Simulation summary

Crystal  Case  Theory  Remark  Result
pristine tetragonal W₂N (001), isostructural with β-Mo₂N  ordered monolayer of the amine C8H19N (R-NH2 → RNH2*, R = octyl)  rev-vdW-DF2  this kind of calculation missed its lab check  preferred areal density based on per-molecule energy (3.64 versus 5.46) 3.64 molecules/nm²
pristine m-ZrO₂(001)  ordered monolayer of the alcohol C4H10O (R-OH → RO* + H*, R = butyl, H* on a surface anion)  r²SCAN+rVV10 on rev-vdW-DF2 geometries  this kind of calculation missed its lab check  preferred areal density based on per-molecule energy (2.48 versus 3.73) 2.48 molecules/nm²
bare Co(0001) surface  ordered monolayer of the sulfonic acid C10H5F17O3S (R-SO3H → RSO3* + ½ H2, R = 1H,1H,2H,2H-perfluorodecyl)  rev-vdW-DF2  this kind of calculation missed its lab check  grafting density giving the lowest per-molecule energy (of 2.72, 3.17 and 3.81) 2.72 molecules/nm²
bare AlN(10-10)  ordered monolayer of the amine C12H27N (R-NH2 → RNH2*, R = dodecyl)  r²SCAN+rVV10 on rev-vdW-DF2 geometries  this kind of calculation missed its lab check; at one density or more, protons moved, so the layer isn't quite the equation's product  grafting density giving the lowest per-molecule energy (of 2.59, 3.24 and 4.32) 2.59 molecules/nm²
adsorbate-free RuAl(110)  ordered monolayer of the phosphonic acid C11H25O3P (R-PO(OH)2 → RPO3H* + ½ H2, R = undecyl)  rev-vdW-DF2  this kind of calculation missed its lab check; r2SCAN+rVV10's magnetism here may be an artefact  preferred areal density based on per-molecule energy (3.19 versus 3.99) 3.19 molecules/nm²
adsorbate-free NiAl(110)  ordered monolayer of the alcohol C8H18O (R-OH → RO* + ½ H2, R = octyl)  rev-vdW-DF2  this kind of calculation missed its lab check  preferred areal density based on per-molecule energy (3.46 versus 4.33) 4.33 molecules/nm²
bare tetragonal SrTiO3(001), TiO2-ended  ordered monolayer of the sulfonic acid C12H26O3S (R-SO3H → RSO3* + H*, R = dodecyl, H* on a surface anion)  rev-vdW-DF2  this kind of calculation missed its lab check  grafting density giving the lowest per-molecule energy (of 2.2, 3.3 and 4.95) 3.30 molecules/nm²
bare monoclinic WO3(001)  ordered monolayer of the thiol C6HF5S (R-SH → RS* + H*, R = pentafluorophenyl, H* on a surface anion)  r²SCAN+rVV10 on rev-vdW-DF2 geometries  this kind of calculation missed its lab check; at one density or more, protons moved, so the layer isn't quite the equation's product  preferred areal density based on per-molecule energy (1.84 versus 3.69) 3.69 molecules/nm²
clean θ-TaN(0001) slab terminated in Ta  ordered monolayer of the thiol C4H10S (R-SH → RS* + ½ H2, R = butyl)  BEEF-vdW on rev-vdW-DF2 geometries  this kind of calculation missed its lab check  grafting density giving the lowest per-molecule energy (of 3.84, 4.48 and 5.38) 3.84 molecules/nm²
bare Nb(110) surface  ordered monolayer of the phosphonic acid C18H39O3P (R-PO(OH)2 → RPO3H* + ½ H2, R = octadecyl)  rev-vdW-DF2  this kind of calculation missed its lab check  grafting density giving the lowest per-molecule energy (of 3.72, 4.34 and 5.21) 3.72 molecules/nm²
bare Pt(111) surface  ordered monolayer of the carboxylic acid C5H10O2 (R-COOH → RCOO* + ½ H2, R = butyl)  optB88-vdW on rev-vdW-DF2 geometries  this kind of calculation missed its lab check  grafting density giving the lowest per-molecule energy (of 3.75, 4.28 and 5) 4.28 molecules/nm²
clean rutile TiO₂(110) slab  ordered monolayer of the amine C6H7N (R-NH2 → RNH2*, R = phenyl)  optB88-vdW on rev-vdW-DF2 geometries  this kind of calculation missed its lab check; sensitive to the slab's thickness; at one density or more, not every molecule is bonded to the surface  grafting density giving the lowest per-molecule energy (of 2.61, 3.49 and 5.23) 2.61 molecules/nm²
bare Rh(111) surface  ordered monolayer of the amine C8H19N (R-NH2 → RNH2*, R = octyl)  r²SCAN+rVV10 on rev-vdW-DF2 geometries  this kind of calculation missed its lab check  grafting density giving the lowest per-molecule energy (of 4.02, 4.6 and 5.36) 4.02 molecules/nm²
uncoated wurtzite-phase ZnO (10-10)  ordered monolayer of the amine C12H27N (R-NH2 → RNH2*, R = dodecyl)  r²SCAN+rVV10 on rev-vdW-DF2 geometries  this kind of calculation missed its lab check  grafting density giving the lowest per-molecule energy (of 2.98, 3.98 and 4.47) 2.98 molecules/nm²
clean rutile GeO₂(110) slab  ordered monolayer of the sulfonic acid C18H38O3S (R-SO3H → RSO3* + H*, R = octadecyl, H* on a surface anion)  optB88-vdW on rev-vdW-DF2 geometries  this kind of calculation missed its lab check; sensitive to the slab's thickness; at one density or more, not every molecule is bonded to the surface; at one density or more, protons moved, so the layer isn't quite the equation's product  grafting density giving the lowest per-molecule energy (of 2.8, 3.74 and 4.2) 2.80 molecules/nm²
adsorbate-free TiN(100)  ordered monolayer of the alcohol C4H10O (R-OH → RO* + ½ H2, R = butyl)  optB88-vdW on rev-vdW-DF2 geometries  this kind of calculation missed its lab check  grafting density giving the lowest per-molecule energy (of 3.2, 3.74 and 4.48) 3.20 molecules/nm²